DFT results

When OsSbSe (P2<sub>1</sub>/c, #14) is calculated with DFT (PBEsol), the shortest Se–neighbor distance in the first coordination shell is 2.440 Å and the first-shell Se bond distance (max.) is 2.731 Å. We ran r2SCAN meta-GGA on Mn<sub>2</sub>SeTe (P2/m, #10) and found that its shortest Se–neighbor distance in the first coordination shell is 2.817 Å and its first-shell Se bond distance (max.) is 2.824 Å. When Ge<sub>4</sub>SSe<sub>2</sub>Te (Pm, #6) is calculated with rev-vdW-DF2, the shortest Se–neighbor distance in the first coordination shell is 2.575 Å and the first-shell Se bond distance (max.) is 2.620 Å. When the tin platinum selenide SnPtSe<sub>4</sub> (C2/m, #12) is calculated with PBE+D3(BJ), the shortest Se–neighbor distance in the first coordination shell is 2.523 Å and the first-shell Se bond distance (max.) is 2.713 Å. When Ge<sub>2</sub>SSe (P2<sub>1</sub>/m, #11) is calculated with rev-vdW-DF2, the shortest Se–neighbor distance in the first coordination shell is 2.581 Å and the first-shell Se bond distance (max.) is 2.597 Å. When Cd<sub>2</sub>Hg<sub>2</sub>Se<sub>3</sub>Te (Pm, #6) is calculated with DFT (PBEsol), the shortest Se–neighbor distance in the first coordination shell is 2.635 Å and the first-shell Se bond distance (max.) is 2.664 Å. We ran r²SCAN+rVV10 on Ge<sub>2</sub>SeTe (Pmn2<sub>1</sub>, #31) ([001], [010] shear strain component = +2.25%) (remark: doubtful: two programs disagree under rev-vdW-DF2) and found that its shortest Se–neighbor distance in the first coordination shell is 2.539 Å. We ran rev-vdW-DF2 on PbGeSSe (Pm) and found that its shortest Se–neighbor distance in the first coordination shell is 2.606 Å and its first-shell Se bond distance (max.) is 3.242 Å. We ran DFT (PBEsol) on the gallium selenide Ga<sub>6</sub>Se<sub>7</sub> (P2<sub>1</sub>/m, #11) (ε<sub>biax</sub> = +1.5% in the (001) plane) (remark: doubtful) and found that its shortest Se–neighbor distance in the first coordination shell is 2.471 Å. We ran PBE+D3(BJ) on Sn<sub>2</sub>SSe<sub>3</sub> (P2/m, #10) and found that its shortest Se–neighbor distance in the first coordination shell is 2.713 Å and its first-shell Se bond distance (max.) is 2.722 Å. We ran PBE+D3(BJ) on BiSb<sub>3</sub>Se<sub>4</sub>Te<sub>2</sub> (Pm, #6) and found that its shortest Se–neighbor distance in the first coordination shell is 2.737 Å and its first-shell Se bond distance (max.) is 2.929 Å. We ran r²SCAN+D3(BJ) on Pt₃TeSSe₄ (Cm) and found that its shortest Se–neighbor distance in the first coordination shell is 2.506 Å and its first-shell Se bond distance (max.) is 2.546 Å. We ran r2SCAN meta-GGA on Cd<sub>3</sub>Zn<sub>2</sub>S<sub>3</sub>Se<sub>2</sub> (Cm, #8) and found that its shortest Se–neighbor distance in the first coordination shell is 2.463 Å and its first-shell Se bond distance (max.) is 2.652 Å. When Sn<sub>3</sub>S<sub>2</sub>Se (C2/m, #12) is calculated with rev-vdW-DF2, the shortest Se–neighbor distance in the first coordination shell is 2.743 Å and the first-shell Se bond distance (max.) is 3.021 Å. We ran DFT (PBEsol) on Hf<sub>2</sub>Sn<sub>2</sub>S<sub>7</sub>Se (Cm, #8) and found that its shortest Se–neighbor distance in the first coordination shell is 2.669 Å and its first-shell Se bond distance (max.) is 2.709 Å. When Cu<sub>2</sub>In<sub>2</sub>SSe<sub>3</sub> (C2, #5) is calculated with DFT-LDA, the shortest Se–neighbor distance in the first coordination shell is 2.377 Å and the first-shell Se bond distance (max.) is 2.596 Å. We ran DFT (PBEsol) on Tl<sub>3</sub>AsSe<sub>2</sub>S (Cm, #8) and found that its shortest Se–neighbor distance in the first coordination shell is 2.427 Å and its first-shell Se bond distance (max.) is 2.427 Å. When Ga<sub>2</sub>S<sub>2</sub>Se (P-3m1, #164) is calculated with PBE+D3(BJ) (remark: doubtful), the shortest Se–neighbor distance in the first coordination shell is 2.313 Å and the first-shell Se bond distance (max.) is 2.313 Å. We ran PBE+D3(BJ) on Sb4Se3SI4 (Pm) and found that its shortest Se–neighbor distance in the first coordination shell is 2.640 Å and its first-shell Se bond distance (max.) is 2.801 Å. When ZrSnS2Se2 (Pm) is calculated with PBE+D3(BJ), the shortest Se–neighbor distance in the first coordination shell is 2.665 Å and the first-shell Se bond distance (max.) is 2.781 Å. We ran r2SCAN meta-GGA on Cd<sub>3</sub>SSe<sub>2</sub> (Cm, #8) and found that its shortest Se–neighbor distance in the first coordination shell is 2.637 Å and its first-shell Se bond distance (max.) is 2.672 Å. When the tungsten platinum selenide WPtSe<sub>4</sub> (P2/m, #10) is calculated with rVV10, the shortest Se–neighbor distance in the first coordination shell is 2.559 Å and the first-shell Se bond distance (max.) is 2.621 Å. We ran PBE+D3(BJ) on t-Se ((10-10)-plane biaxial strain: +1.6%, cell clamped out of plane) and found that its shortest Se–neighbor distance in the first coordination shell is 2.445 Å and its first-shell Se bond distance (max.) is 2.449 Å. When W2Mo2Se7Te (Cm) is calculated with r²SCAN+rVV10, the shortest Se–neighbor distance in the first coordination shell is 2.519 Å and the first-shell Se bond distance (max.) is 2.541 Å. We ran DFT (PBE) on the potassium sodium silver selenide K<sub>2</sub>Na<sub>3</sub>Ag<sub>3</sub>Se<sub>4</sub> (Cm, #8) and found that its shortest Se–neighbor distance in the first coordination shell is 2.484 Å and its first-shell Se bond distance (max.) is 2.854 Å. We ran r²SCAN+D3(BJ) on HfPtSe4 (C2/m) and found that its shortest Se–neighbor distance in the first coordination shell is 2.540 Å and its first-shell Se bond distance (max.) is 2.665 Å. We ran PBE+D3(BJ) on W<sub>4</sub>S<sub>3</sub>Se<sub>5</sub> (Cm, #8) and found that its shortest Se–neighbor distance in the first coordination shell is 2.529 Å and its first-shell Se bond distance (max.) is 2.537 Å. We ran DFT (PBEsol) on Cd3ZnTe2Se2 (Pm) and found that its shortest Se–neighbor distance in the first coordination shell is 2.450 Å and its first-shell Se bond distance (max.) is 2.660 Å. When the indium selenide In<sub>6</sub>Se<sub>7</sub> (P2<sub>1</sub>/m, #11) is calculated with DFT (PBEsol), the shortest Se–neighbor distance in the first coordination shell is 2.650 Å and the first-shell Se bond distance (max.) is 3.093 Å. When SeS<sub>2</sub> (C2, #5) is calculated with PBE+D3(BJ), the shortest Se–neighbor distance in the first coordination shell is 2.272 Å and the first-shell Se bond distance (max.) is 2.417 Å. We ran rev-vdW-DF2 on SnGe<sub>7</sub>Se<sub>5</sub>Te<sub>3</sub> (Pm, #6) and found that its shortest Se–neighbor distance in the first coordination shell is 2.558 Å and its first-shell Se bond distance (max.) is 2.786 Å. When MoReS<sub>2</sub>Se<sub>2</sub> (Cm, #8) is calculated with PBE+D3(BJ), the shortest Se–neighbor distance in the first coordination shell is 2.524 Å and the first-shell Se bond distance (max.) is 2.579 Å.